Calculated properties

* Mg₂CdZnTe₄ (Pm, monoclinic): DFT (PBE) mean distance between the tellurium site and the 4 closest atoms 2.797 Å